DFT results

| crystal | symmetry | method | remark | volumetric elastic modulus [GPa] |
|---|---|---|---|---|
| AlO₅Ti₂ | Cmcm | r2SCAN+U | - | 198 |
| EuPt4B | P6/mmm | r2SCAN | In frozen waves, with the same functional and other k-points, the mode nearest to the one at 688i cm⁻¹ lies at 30, so that frequency is doubtful | 182 |
| Te₄V₃ | C2/m | r2SCAN | In frozen waves, with the same functional and other k-points, the mode nearest to the one at 46i cm⁻¹ lies at 24i, so that frequency is doubtful | 56 |
| FeS₈Ti₄ | C2/m | r2SCAN | - | 59 |
| Hf(CN2)2 | Pbcn | r2SCAN | - | 18 |
| Co₃Ru | P6̄m2 | r2SCAN | - | 242 |
| BaGe₂S₅ | Fd3̄m | r2SCAN+rVV10 | - | 34 |
| Bi2Te3-type diindium tritelluride | R3̄m | r2SCAN+rVV10 | - | 32 |